Calculated properties

Task: estimate the r2SCAN ΔSCF on r2SCAN+rVV10 geometries result for a Zr atom (bonded to 4 Cl and H) of intact adsorbed ZrCl4 on H/Si<sub>0.5</sub>Ge<sub>0.5</sub>(100)-(2×1) with two H per dimer, one on each atom (coverage 0.82 per nm²) (remark: not checked against measurements; one random arrangement of the alloy; less sure for a transition metal in a compound).
Answer: initial-state part of the Zr 3d5/2 shift (relative to Zr bonded to 4 Cl in gaseous ZrCl4) -0.34 eV

Task: estimate the harmonic transition-state theory on RPBE//rev-vdW-DF2 result for the reaction AlH(CH3)2F* → AlH(CH3)2* + F* on Al-terminated RuAl(100).
Answer: log10 of the forward rate constant in s⁻¹ (200 °C) 8.6, log10 of the forward rate constant in s⁻¹ (300 °C) 9.3, log10 of the forward rate constant in s⁻¹ (400 °C) 9.9 and log10 of the backward rate constant in s⁻¹ (300 °C, per site at unit coverages) 9.5

Task: estimate the rev-vdW-DF2 result for the TS for O penetration into the Al/Sc-terminated Al<sub>3</sub>Sc(111) surface (1.1 O atoms/nm², between its most stable site up to 2.15 Å deep and that 2.15 to 4.3 Å deep).
Answer: largest displacement of a host atom 0.29 Å and strain energy of the host lattice 0.50 eV

Task: estimate the PBE0-D3(BJ) on r2SCAN+rVV10 geometries result for the reaction Si-C + HF → Si-F + H-C of one molecule with one Si-C bond in amorphous SiCN:H dielectric whose H atomic fraction is 39% (represented by Si<sub>36</sub>N<sub>22</sub>C<sub>28</sub>H<sub>54</sub>) (at one 1.85 Å bond picked as typical, with the attacked Si bonded to 1 H, 1 N and 2 C, and the leaving C to 1 H and 3 Si at angles of 106°, 110° and 116° to the bond) (remark: the same calculation in r2SCAN+rVV10 missed its lab check on reaction energies; the glass is a bond-switching model).
Answer: reaction energy (from the free gas and the empty glass, negative if favourable) 0.27 eV

Q: What does r²SCAN give for P<sub>Al</sub> in sapphire (Al<sub>2</sub>O<sub>3</sub>) (net spin 1 μB at charge -3 and 0 μB at charge -4) (remark: one charge is never the lowest (negative U); an unsure charge correction; such values missed their lab check)?
A: The relaxation energy (charge -3, from the geometry of charge -4) is 1.74 eV, the Huang Rhys factor (charge -3, from the geometry of charge -4) is 39, the effective phonon energy (charge -3, along the -3/-4 configuration coordinate) is 38 meV, the relaxation energy (charge -4, from the geometry of charge -3) is 1.94 eV, the Huang Rhys factor (charge -4, from the geometry of charge -3) is 38 and the effective phonon energy (charge -4, along the -3/-4 configuration coordinate) is 45 meV.

Task: estimate the transition-state theory on HSE06-D3(BJ)//r2SCAN+rVV10 result for trimethoxy(phenyl)silane adsorbed on methylated a-SiO<sub>2</sub> (SiOCH model) with 2.8 Si-CH<sub>3</sub> and 1.4 OH per nm² (1.45 nm² cell, gas at 10 Pa) (remark: not checked against measurements; one patch of a glass that a learned potential made; the slab may have a lower form).
Answer: log10 of the equilibrium fractional coverage by the intact molecule, ignoring reactions (250 °C) -4.1

Task: estimate the transition-state theory on r2SCAN+rVV10 result for HfCl4 adsorbed on a full inhibitor layer of (dimethylamino)trimethylsilane (bound by SiMe3(NMe2) + H* → SiC3H9* + C2H7N; 2.5 per nm²) on native-oxide model for ruthenium consisting of a disordered RuO<sub>2</sub> layer on Ru(0001) with 3.8 OH per square nanometre (1.57 nm² cell) (remark: not checked against measurements; one patch of a glass that a learned potential made; with estimated vibrations).
Answer: log10 of the rate constant of molecular desorption in s⁻¹ (150 °C) 12.5

Q: What does r²SCAN give for V_Ru on the Ru/Si-terminated (211) surface of CsCl-type RuSi (ideal cut) (remark: this method missed its lab check on pure metals' adatoms; a lower path may exist; may include the magnetism of the slab's underside; uses lower magnetic states in which it wasn't relaxed; this ideal face wouldn't be stable in equilibrium)?
A: The migration barrier (across [01-1]) is 3.23 eV.